Calculated properties

| compound | symmetry | case | method | remark | result |
|---|---|---|---|---|---|
| Ag3Ga | Pm-3m | - | MS2 | - | density of states within about 0.2 eV of the Fermi level 0.314 states/eV per atom; mean Fermi velocity 11.21 10⁵ m/s |
| LiAu2Sn | Fm-3m | - | r2SCAN+rVV10 | - | density of states within about 0.2 eV of the Fermi level 0.268 states/eV per atom |
| CoNiCuAl2 | P3m1 | shear strain of +4.5% between the [0001] and [1-100] directions | vdW-DF-cx | - | density of states within about 0.2 eV of the Fermi level 0.572 states/eV per atom; energy relative to the unstrained cell 4.045 meV/atom; shear stress 2.223 GPa |
| Pd3Al | P63/mmc | - | MS0 | - | density of states within about 0.2 eV of the Fermi level 0.863 states/eV per atom |
| Rh2ZnAl | Fm-3m | - | OFR2 | - | density of states within about 0.2 eV of the Fermi level 0.272 states/eV per atom; mean Fermi velocity 8.002 10⁵ m/s |
| ScCuSi | P-62m | in the ScRuSi lattice | DFT-HSE06 | - | density of states within about 0.2 eV of the Fermi level 0.358 states/eV per atom |
| Sc3CuAl3Ge2 | P-62m | - | DFT-PBEsol | doubtful | density of states within about 0.2 eV of the Fermi level 0.538 states/eV per atom |
| ScZnNiIn | F-43m | - | TPSS | - | density of states within about 0.2 eV of the Fermi level 0.493 states/eV per atom; mean Fermi velocity 4.490 10⁵ m/s |
| KGeO3 | P4mm | in the KSnO3 lattice | DFT-HSE06 | doubtful: the average over energy may be far from the value at the Fermi level itself, and can even change the other way | density of states within about 0.2 eV of the Fermi level 0.941 states/eV per atom |
| Sn2ScSbS5 | R3m | - | vdW-DF-cx | - | density of states within about 0.2 eV of the Fermi level 0.102 states/eV per atom |
| LuAu4Sn | P6/mmm | - | DFT-HSE06 | doubtful: the k-mesh, or the interpolation on it, may be too coarse | density of states within about 0.2 eV of the Fermi level 0.320 states/eV per atom |
| Ca4GaP | P4/mmm | - | DFT-PBEsol | - | density of states within about 0.2 eV of the Fermi level 0.529 states/eV per atom; shear modulus (Hill average) 19.58 GPa; Young's modulus (Hill average) 49.88 GPa; elastic constant C11 58.35 GPa; elastic constant C12 38.00 GPa; elastic constant C13 14.49 GPa |
| ScAuZnIn | F-43m | - | WC | - | density of states within about 0.2 eV of the Fermi level 0.337 states/eV per atom; mean Fermi velocity 7.684 10⁵ m/s |
| Al3BP3Sb | P3m1 | at 4 GPa | DFT-HSE06 | - | density of states within about 0.2 eV of the Fermi level 0.103 states/eV per atom |
| Y2CuZnAs2O2 | P-4m2 | - | r2SCAN+D3(BJ) | - | density of states within about 0.2 eV of the Fermi level 0.182 states/eV per atom |
| Zr2TaSiC4 | P3m1 | ε_biax = +1.5% in the (11-20) plane | v2-sregTM | - | density of states within about 0.2 eV of the Fermi level 0.409 states/eV per atom |